First-principles data

Q: What does GGA-PBEsol give for ZrAuIn (P63mc)?
A: The bulk modulus B is 113 GPa.

Q: What does HISS give for RuRh7Pt4 (P-3m1)?
A: The bulk modulus B is 296 GPa.

Task: estimate the GGA-PBEsol result for Sc6SiSe3S2 (C2/m).
Answer: bulk modulus B 93 GPa

Task: estimate the GGA-PBEsol result for Ni3Fe3Cu2 (Cmmm).
Answer: bulk modulus B 198 GPa

Task: estimate the PET-OMat-S (machine-learned potential) result for Ta6W5Co (Immm).
Answer: bulk modulus B 231 GPa

Task: estimate the GGA-PBEsol result for Ca3PdIn3Sn2 (P-62m).
Answer: bulk modulus B 55 GPa

Q: What does MACE-MPA-0 (machine-learned potential) give for Sr2ZrMnO6 (Fm-3m) (remark: not the ground state)?
A: The bulk modulus B is 148 GPa.

Task: estimate the PET-OMat-S (machine-learned potential) result for Pd2SnSe3 (P-3m1).
Answer: bulk modulus B 53 GPa